{"formula": "SnSi5", "sg": "Imm2", "case": "at 1.5 GPa", "xc": "BLYP", "electron band mass [mₑ]": 0.28}
{"formula": "Ni2SiGe", "sg": "Pmc21", "case": "-2.25% uniaxial strain along [010]", "xc": "PBE", "near-Fermi-level density of states (DOS, window half-width ≈ 0.2 eV) [states/eV per atom]": 0.282, "energy relative to the unstrained structure [meV atom⁻¹]": 2.556, "uniaxial stress (tension positive) [GPa]": -2.687}